First-principles data

Pb3S2Se (space group I4/mmm), pressure: 1 GPa / WC / computed direct band gap 0.204 eV
Ag2MnPbTe4 (space group I-42m), constrained to the Ag2HgPbTe4 lattice / PBEsol+DMFT / max. long-lived d moment (PM state) 4.261 Bohr magnetons / largest unscreened (instantaneous) d-shell local moment 4.324 Bohr magnetons
MgIn2GeN4 (space group I-4) / AM05 / heat of formation -0.34 eV/atom
Hf4S7Te (space group Pm) / HSE06+D3(BJ) / computed bandgap 0.21 eV
Sr2Mg4BiSb3 (space group Amm2) / r2SCAN meta-GGA / computed bandgap 0.61 eV
YCu3P (space group I4mm) / HSE06 hybrid DFT / DOS within ~0.2 eV of E_F 0.287 states/eV per atom / Voigt–Reuss–Hill shear modulus 43.53 GPa / Young's modulus (Voigt–Reuss–Hill average) 115.3 GPa / C11 181.6 GPa / C12 64.71 GPa / C13 90.91 GPa
CuAu-ordered CuInTe2 (space group P-4m2) / PET-OMAD-S (machine-learned potential) / bulk modulus B 48 GPa; vs measured: CuInTe2 (chalcopyrite, I-42d): bulk modulus = 36 GPa
K3TlF4 (space group Pm-3m) / DFT-LDA / volume per atom 18.2 Å³/atom
La2N (space group P-3m1) / r2SCAN meta-GGA / volume per atom 26.5 Å³/atom
Hf2TiS3Se3 (space group P3m1) / r2SCAN+rVV10 / heat of formation -1.61 eV/atom
Ti5Ru (space group Cmmm), +2% [100] uniaxial strain / r2SCAN meta-GGA (remark: without LO-TO splitting) / maximum zone-center phonon frequency (no LO-TO splitting) 256 cm⁻¹
tetragonal SrC2 (space group I4/mmm), -2.4% biaxial strain in the (110) plane / PBEsol0 / computed direct band gap 4.357 eV